Computed values

V5SiC2 in Cmcm | r²SCAN | average volume per atom: 11.2 Å³/atom
La12Bi3PaO28 in C2/m | r²SCANh | average volume per atom: 16.0 Å³/atom